Simulation summary

Crystal, Space group, System, Method, Result
Fe4Co4C, I4/mmm, (211) surface, r²SCAN, surface energy σ 2.39 J/m2
Ir2OsO6, P42/mnm, -, "r2SCAN, Reuss's bound at 300 K", bulk modulus (Reuss bound) at 300 K calculated with r²SCAN 284.7 GPa
La2Ge2AsN5, P2_1, spin-restricted, r²SCAN, density 5.97 g/cm3; atomisation energy per atom 4.95 eV atom⁻¹
YThAu2InSn, P-4m2, -, HSE, computed Eg^dir 0.37 eV